Within rev-vdW-DF2, the reaction H₂* + F* → HF* + H* on Ru(0001) precovered with 11.8 F per nm² (1.02 nm² cell) (remark: this method missed its lab check on clean surfaces' barriers) is found to have an activation barrier from reactants adsorbed at infinite separation of 0.63 eV. the conversion of adsorbed CH₂CCH(CH₂)O and adsorbed oxygen into adsorbed CH₂CH(O)CCH and adsorbed OH on Ir(100) was studied in r2SCAN+rVV10//rev-vdW-DF2 (remark: the same calculation in rev-vdW-DF2 missed its lab check), where its activation barrier from reactants adsorbed at infinite separation equals 0.85 eV.